iridium oxide (IrO2), two-dimensional (2D) nanosheet, biaxial in-plane strain ε = +2% by r²SCAN+SOC -> calculated energy gap 0.00 eV